We ran DFT (r2SCAN) on W substituting for In in orthorhombic InS (space group Pnnm) (1 in 16) (remark: doubtful: it relaxed to a cell whose proportions differ from the given one's by over 8%) and found that its net spin magnetic moment per cell is 3 μB and its maximum atom-resolved spin moment is 1.767 μB.
We ran DFT (PBEsol) on a substitutional Bi impurity at the S site (next to 1 Ag, 2 Y and 1 Zr) in AgS4YZr (space group Imma) (1/16 substitution) (remark: doubtful) and found that its net spin magnetic moment per cell is 0.116 μB and its maximum atom-resolved spin moment is 0.032 μB.
When a neutral W-site vacancy (site 1 of 4) in SSe3W2 (space group P3m1) (cell size N_atoms = 48) is calculated with r2SCAN+rVV10 (remark: doubtful: the moment doesn't fit the electron count, so bands are partly filled on this k-mesh), the net spin magnetic moment per cell is 1.071 μB and the maximum atom-resolved spin moment is 0.090 μB.
We ran DFT (r2SCAN) on a substitutional Sb impurity at the Si site in O2Si (space group I-42d) (1/16 substitution) and found that its net spin magnetic moment per cell is 1 μB and its maximum atom-resolved spin moment is 0.158 μB.
We ran hybrid DFT (HSE06) on a neutral Ga vacancy (site 5 of 6) in Ga6P5Sb (space group P3m1) (48-atom cell) (remark: doubtful) and found that its net spin magnetic moment per cell is 0.500 μB and its maximum atom-resolved spin moment is 0.118 μB.
We ran r2SCAN+D3(BJ) on a substitutional Fe impurity at the Mo site (next to 3 S and 3 Se) in MoSSe (space group P3m1) (1/12 substitution) and found that its net spin magnetic moment per cell is 2.001 μB and its maximum atom-resolved spin moment is 2.459 μB.
When a neutral In-on-As antisite defect (site 7 of 7) in Al5As7In2 (space group Cm) (cell size N_atoms = 42) is calculated with DFT (LDA) (remark: doubtful: the moment doesn't fit the electron count, so bands are partly filled on this k-mesh), the net spin magnetic moment per cell is 0.500 μB and the maximum atom-resolved spin moment is 0.076 μB.
We ran HLE17 on Nb substituting for Ba in Ba2BiTaO6 (space group R-3) (1 in 6) and found that its net spin magnetic moment per cell is 1.043 μB and its maximum atom-resolved spin moment is 0.338 μB.